DFT results

According to DFT (r2SCAN), Ti3SnC2 MAX phase in P63/mmc has a ratio of the second-greatest to the greatest of the three principal plasma energies of 1, a share of sunlight that a flat surface absorbs of 47 %, a transmittance of daylight through a film 10 nm thick of 25 %, a plasmonic quality −ε1/ε2 at 633 nm of 0.00, a reflectance at 633 nm of 47 % and a contrast of the reflectance between polarisations at 633 nm of 0 points.
According to DFT (r2SCAN), rhombohedral Mg2Zn3Al in R-3m has a density of 4.52 g/cm³, an energy above competing phases of 27 meV/atom, a cohesive energy of 2.00 eV/atom and a states at Fermi level of 0.31 per eV per atom.
According to PBEsol, with HSE06's band energies, orthorhombic Ba2GeSe2S2 in Ama2 has an acoustic phonons' share of the electrons' resistance, to the nearest 5% of 5 %, a momentum relaxation time of electrons of 10 fs, an electron mobility from full matrix elements, along the best axis of 29 cm²/(V s), a size of the Seebeck coefficient with 10¹⁸ electrons per cm³, by that model of 410 μV/K, an electrons' density-of-states mass on HSE06's bands of 0.61 mₑ and an acoustic phonons' share of the holes' resistance, to the nearest 5% of 5 %.
According to DFT (r2SCAN), the (110) face of tetragonal MgInGaO4 in P4_122 has a surface energy of 1.33 J/m2.
At the DFT (r2SCAN) level, orthorhombic CoAl6 in Cmcm shows a ratio of the second-greatest to the greatest of the three principal plasma energies of 0.86, a share of sunlight that a flat surface absorbs of 30 %, a transmittance of daylight through a film 10 nm thick of 12 %, a plasmonic quality −ε1/ε2 at 633 nm of 0.37, a reflectance at 633 nm of 71 % and a contrast of the reflectance between polarisations at 633 nm of 5 points.
According to hybrid DFT (HSE06), triclinic CuZn3InS5 in P1 has a calculated least direct gap of 2.18 eV.
According to DFT (r2SCAN), orthorhombic NiPtSi2 in Pmc2_1 has a calculated band gap of 0.00 eV.
At the AMSET without the carriers' screening of phonons (r2SCAN's bands fitted to HSE06's, without spin-orbit coupling) level, SbSiTe3 in R-3 (temperature: 300, bands: hse06, carriers: electrons, doping: 19) shows a Seebeck coefficient with 10¹⁹ electrons per cm³ at 300 K by AMSET of -105 μV/K, a peak power factor with electrons at 300 K by AMSET along the best axis of 18.3 μW/(cm K²) and a ratio of the best axis's peak power factor with electrons at 300 K by AMSET to the worst axis's at that doping of 1.0.
According to r2SCAN+rVV10, cubic ordered Mg0.25Cd0.75S in P-43m has a lowest optical vibration at Γ of 52 cm⁻¹, a highest vibration at Γ, with the longitudinal shift of 371 cm⁻¹ and a mean frequency of the polar vibrations of 204 cm⁻¹.
At the DFT (r2SCAN) level, hexagonal Y2Pd7Al12 in P-6 shows a density of 5.93 g/cm³, an energy above competing phases of 31 meV/atom, a cohesive energy of 4.62 eV/atom and a states at Fermi level of 0.20 per eV per atom.
According to hybrid DFT (HSE06), tetragonal Sr2Sc2Ge2O in I4/mmm has a net magnetic moment of 0.00 μB/atom.
According to r2SCAN+rVV10, LiBC4N4 in P-43m has a net magnetic moment of 0.00 μB/atom.